Simulation summary

β-Ga2O3 (space group C2/m), Fe on Ga's site next to Ge on Ga's site, charge 0, spin 2, on the Ga site with 4 O at a mean 1.84 Å and the Ga site with 6 O at a mean 2.00 Å, about C1 symmetry / DD-PBE0 on HSE06 geometries / integrated spin density summed over all Fe sites 3.71 electrons / integrated spin density summed over all Ga sites 0.02 electrons / integrated spin density summed over all Ge sites 0.00 electrons / integrated spin density summed over all O sites 0.27 electrons